Computed values

Calculations on an O atom (bonded to 1 In, 1 Ga and 2 Zn; 3.91 Å from the defect) at an O vacancy (charge +2; the missing O was bonded to 3 Ga and 1 Zn; nearest metals Ga at 2.1 Å, Zn at 2.3 Å, Ga at 2.4 Å, Ga at 2.4 Å and Ga at 3.1 Å) in amorphous InGaZnO4 of low density (5.53 g/cm³) with DFT (r2SCAN) (remark: such values missed their lab check; a learned potential made the glass) yield a ¹⁷O QCC (C_Q) of -1.97 MHz and an electric field gradient asymmetry parameter of 0.76.